DFT results

According to PET-OMAD-S (machine-learned potential), WMoN2 [Pmm2] (+0.5% biaxial strain in the (010) plane) has a mean atomic volume of 10.1 A^3/atom.